[RPBE//rev-vdW-DF2] the reaction CH2CHCH2* + O* → CH2CHCH* + OH* on Rh(111): activation barrier from the separately adsorbed reactants = 1.65 eV
[rev-vdW-DF2] reaction NiCl2* + SiI3* → NiCl* + SiClI3* on Ni-terminated δ-Ni2Si(100) (axes b < a < c) (remark: this method missed its lab check; the path may rise further; only an estimate, as no saddle converged; further bonds break past the saddle; the top lies below the separated reactants or products): activation barrier from the separately adsorbed reactants = 1.03 eV
[r²SCAN+rVV10//rev-vdW-DF2] reaction TaHF4* + H* → TaF4* + H2* on Al-terminated Al3Ta(110) (remark: the same calculation in rev-vdW-DF2 missed its lab check): activation barrier from the separately adsorbed reactants = 0.65 eV
[RPBE//rev-vdW-DF2] surface reaction RuOF4* + B* ⟶ RuOF3* + BF* on the Ru(0001) slab (remark: a lower path, on which other bonds change too, may exist): activation barrier from the separately adsorbed reactants = 1.01 eV
[optB88-vdW//rev-vdW-DF2] reaction Ti(CH3CH(CH3)O)* + H* → Ti* + CH3CH(CH3)OH* on Al-terminated Al3Ti(110) (remark: the same calculation in rev-vdW-DF2 missed its lab check; only an estimate, as no saddle converged): activation barrier from the separately adsorbed reactants = 2.23 eV
[optB88-vdW//rev-vdW-DF2] the reaction dmap* + HI* → Hdmap* + I* on Ni(111), Hdmap: 1-dimethylamino-2-propanol, dmap: 1-dimethylamino-2-propoxide (remark: the same calculation in rev-vdW-DF2 missed its lab check; the path may rise further; only an estimate, as no saddle converged): activation barrier from the separately adsorbed reactants = 0.55 eV
[optB88-vdW//rev-vdW-DF2] reaction Cu(Cp)* + H* → Cu* + CpH* on Al-terminated θ-CuAl2(001) (remark: the same calculation in rev-vdW-DF2 missed its lab check; the saddle is only one stage's, and another may be higher; DFT didn't follow the whole path): activation barrier from the separately adsorbed reactants = 0.94 eV
[RPBE//rev-vdW-DF2] surface reaction MoO2I2* + B* ⟶ MoO2I* + BI* on the Mo(110) slab: activation barrier from the separately adsorbed reactants = 1.04 eV
[r²SCAN+rVV10//rev-vdW-DF2] the reaction Ir(CH2CHCH2)2* + H* → Ir(CH2CHCH2)* + CH3CHCH2* on Si-terminated IrSi(011) (axes b < a < c) (remark: the same calculation in rev-vdW-DF2 missed its lab check; the saddle is only one stage's, and another may be higher; DFT didn't follow the whole path): activation barrier from the separately adsorbed reactants = 1.41 eV
[RPBE//rev-vdW-DF2] the reaction MoO2Cl2* + H* → MoO2Cl* + HCl* on Si-terminated tetragonal MoSi2(112) precovered with 7.3 H per nm², 1.24 nm² cell (remark: the surface itself rearranges; the layer rearranges into a higher form than its reference, and a lower one may exist; an adsorbed state may be short-lived; it may split as it lands; the barrier may be far too high, as the path may not begin at the reactant's lowest pose): activation barrier from the separately adsorbed reactants = 2.70 eV
[r²SCAN+rVV10//rev-vdW-DF2] the reaction WCl2* + H* → WCl* + HCl* on W(110) (remark: the same calculation in rev-vdW-DF2 missed its lab check; only an estimate, as no saddle converged): activation barrier from the separately adsorbed reactants = 3.01 eV
[optB88-vdW//rev-vdW-DF2] reaction Ta((CH3)3CN)(N(CH3)2)3(NH)* + H* → Ta((CH3)3CN)(N(CH3)2)2(NH)* + HN(CH3)2* on N-terminated ε-TaN(10-11) (remark: the same calculation in rev-vdW-DF2 missed its lab check; a much lower path may exist): activation barrier from the separately adsorbed reactants = 2.61 eV